Mo2 S1 Se2 Te1, two-dimensional crystal by Stillinger-Weber (force field) → enthalpy of mixing from the two-dimensional end members Mo2S3Te and Mo2Se3Te of the same structure type 3.082 meV atom⁻¹
Mo4 S1 Se5 Te2, two-dimensional crystal by LAK (remark: doubtful: it includes the strain energy of another functional's geometry) → enthalpy of mixing from the two-dimensional end members Mo2S3Te and Mo2Se3Te of the same structure type 1.527 meV atom⁻¹
Mo2 S2 Se1 Te1, two-dimensional crystal by WC (remark: doubtful: it includes the strain energy of another functional's geometry) → enthalpy of mixing from the two-dimensional end members Mo2S3Te and Mo2Se3Te of the same structure type -4.315 meV atom⁻¹